Calculated properties

We ran DFT-r2SCAN on tetragonal AgGaGeSe4 [I-4, tetragonal] and found that its electronic permittivity by r2SCAN is 7.71.
When monoclinic YPd2In2 [P21/m, monoclinic] is calculated with DFT-r2SCAN, the density is 8.28 g/cm³, the energy above competing phases is 33 meV/atom, the cohesive energy is 4.17 eV/atom and the states at Fermi level is 0.36 per eV per atom.